Computed values

When a neutral La vacancy in LaYBi (space group P4/nmm) (24-atom cell, from the pure elements) is calculated with r2SCAN+D3(BJ) (remark: doubtful: it includes the strain energy of another functional's geometry), the defect formation energy is 2.8 eV. We ran HSE on a neutral Rh-on-Sn antisite in LaRhNiSnSb (space group P4/nmm) (30-atom cell, from the pure elements) (remark: doubtful: it includes the strain energy of another functional's geometry) and found that its defect formation energy is 1.3 eV. When a neutral Hg vacancy defect (v$_{\mathrm{Hg}}$) (site 4 of 4) in monoclinic Hg$_2$Zn$_2$SeTe$_3$ (space group Pm) (32-atom simulation cell, with respect to the elemental phases) is calculated with GGA-PBEsol (remark: doubtful), the defect formation energy is 1.1 eV. When a neutral Na vacancy defect (v$_{\mathrm{Na}}$) in tetragonal Na$_4$TcO$_5$ (space group I4) (30-atom simulation cell, with respect to the elemental phases) is calculated with HSE (remark: doubtful: it includes the strain energy of another functional's geometry), the defect formation energy is 1.5 eV. We ran r²SCAN on a neutral S interstitial (S$_{\mathrm{i}}$) in orthorhombic Sc$_3$AsS$_2$ (space group Immm) (30-atom simulation cell, with respect to the elemental phases) and found that its defect formation energy is 2.6 eV. We ran SevenNet-l3i5 (machine-learned potential) on a neutral Ag vacancy defect (v$_{\mathrm{Ag}}$) (site 3 of 5) in trigonal PdAu$_3$Ag$_5$Sn$_3$ (space group P3m1) (48-atom simulation cell, with respect to the elemental phases) and found that its defect formation energy is 1.1 eV. When a neutral Pt-on-Hf antisite in HfPtNiZn (space group F-43m) (32-atom cell, from the pure elements) is calculated with MACE-MPA-0 (machine-learned potential), the defect formation energy is 1.3 eV. We ran SCAN on neutral H at an interstitial site (H$_{\mathrm{i}}$) in triclinic MgFePO$_5$ (space group P1) (32-atom simulation cell, with respect to the elemental phases) (remark: doubtful: it includes the strain energy of another functional's geometry) and found that its defect formation energy is -0.3 eV. When a neutral Se vacancy (site 3 of 4) in Ta2WSe4Te2 (space group P3m1) (36-atom cell, from the pure elements) is calculated with BEEF-vdW (remark: doubtful: it includes the strain energy of another functional's geometry), the defect formation energy is 2.2 eV. When a neutral Ti vacancy in Sc3TiIr4 (space group P4/mmm) (32-atom cell, from the pure elements) is calculated with GGA-PBEsol, the defect formation energy is 3.0 eV. We ran HSE on a neutral Ge-on-Si antisite defect (Ge$_{\mathrm{Si}}$) (site 2 of 5) in orthorhombic W$_3$MoGeSi$_7$ (space group Imm2) (36-atom simulation cell, with respect to the elemental phases) (remark: doubtful: it includes the strain energy of another functional's geometry) and found that its defect formation energy is 0.7 eV. When a neutral As vacancy in Ga4AsBi3 (space group P-43m) (32-atom cell, from the pure elements) is calculated with PET-OMat-S (machine-learned potential), the defect formation energy is 2.3 eV.